- Ag3NbS2TeSe in Cm, +2% biaxial strain in the (001) plane: HSE06 calculated Eg (direct) 2.545 eV
- CsAgH2I4 in I422, on the lattice of CsKH2I4: PBEsol (remark: doubtful) average high-frequency dielectric constant 4.786, direction-averaged n(0) 2.188
- Lu2Zr2O7 pyrochlore: HSE06+BSE n_BSE(589 nm) 2.109
- Rb3AlH6 in Fm-3m: PET-OMat-S (machine-learned potential) GH 11.18 GPa, isotropic Young's modulus in the Voigt–Reuss–Hill (VRH) scheme 28.57 GPa, elastic stiffness coefficient c11 45.46 GPa, elastic stiffness coefficient c12 9.41 GPa, elastic stiffness coefficient c44 8.04 GPa, Voigt-Reuss-Hill Poisson ratio ν_VRH 0.278
- Ga2Al2N3P in P3m1: SevenNet-l3i5 (machine-learned potential) cell volume per atom 12.7 Å^3/atom
- MgHg2Zn2Te5 in Imm2: PBEsol polycrystalline shear wave velocity 1.609 km/s, Debye temperature from elastic constants 170.1 K
- B31 NiSi, +0.75% uniaxial strain along [010]: r²SCAN electronic density of states near the Fermi level (within about 0.2 eV) 0.256 states/eV per atom, E_strain 0.294 meV atom⁻¹, uniaxial stress σ (positive in tension) 1.158 GPa
- Hf3ON in R3m: OFR2 electronic density of states near the Fermi level (within about 0.2 eV) 0.360 states/eV per atom
- ZrNi5 in Cmmm, +1.6% uniaxial strain along [010], other dimensions held: HISS electronic density of states near the Fermi level (within about 0.2 eV) 0.319 states/eV per atom, E_strain 2.473 meV atom⁻¹, uniaxial stress σ (positive in tension) 4.106 GPa
- Li2TaNbO6 in Imm2: r²SCAN hole effective mass (harmonic mean over directions) 1.644 m_e
- Rb2TlPO4 in I-42m: HSE06 (remark: without LO-TO splitting) highest phonon wavenumber at q = 0 (without LO–TO splitting) 991 cm-1
- white P in P-1, at 1.5 GPa: DD-r2SCANH calculated Eg (direct) 3.719 eV [experimental value: P (fibrous red phosphorus, P-1) at ambient pressure: band gap = 1.9 eV]
- AgHg2AlTe4 in I-42m: LDA (remark: doubtful: it includes the strain energy of another functional's geometry) ΔEf -0.21 eV per atom
- SrCuO2 in Cmcm, at 7.5 GPa: PBEsol cell volume per atom 13.0 Å^3/atom
- Ti4MoWC4 in Pm: r²SCAN cell volume per atom 11.6 Å^3/atom
- Nb2Cr3Mo in R-3m: r²SCAN electronic density of states near the Fermi level (within about 0.2 eV) 1.057 states/eV per atom
- Ag5InSb in P4/mmm: BEEF-vdW ΔEf 0.06 eV per atom
- Mg2Co3Ga in R-3m: SevenNet-l3i5 (machine-learned potential) elastic stiffness coefficient c44 36.87 GPa, Voigt-Reuss-Hill Poisson ratio ν_VRH 0.329, polycrystalline longitudinal sound velocity 5.206 km/s, polycrystalline shear wave velocity 2.627 km/s, Debye temperature from elastic constants 363.6 K
- Pd3Se2 in R32, at 10 GPa: r²SCAN lattice constant a 6.305 angstrom, lattice parameter c 7.588 angstrom, crystal density 9.101 g/cm³, average distance from each atom to its closest neighbor 2.471 angstrom, shortest Pd nearest-neighbour distance 2.471 angstrom, maximum distance from Pd to its first-shell neighbors 2.713 angstrom
- Zr4CoAg in P4/mmm: r²SCAN electronic density of states near the Fermi level (within about 0.2 eV) 0.536 states/eV per atom, spin polarization near the Fermi level -13.44 %, largest atomic spin magnetic moment 1.509 μB
- GeSi3 in I-42d: HISS+SOC calculated E_gap 1.33 eV
- GeP2 in Pa-3, at 16 GPa: PBEsol cell volume per atom 15.2 Å^3/atom
- HfTa3Pd2Si4 in Cm: PBEsol electronic density of states near the Fermi level (within about 0.4 eV) 0.322 states/eV per atom, GH 115.3 GPa, isotropic Young's modulus in the Voigt–Reuss–Hill (VRH) scheme 292.3 GPa, highest zone-center phonon frequency of the computed cell 507.7 cm-1, ΔE_mix vs. Immm Hf2PdSi2 and Immm Ta2PdSi2 -10.07 meV atom⁻¹, Voigt-Reuss-Hill Poisson ratio ν_VRH 0.268
- Ti2NbAl9 in Fmmm: PBEsol cell volume per atom 15.6 Å^3/atom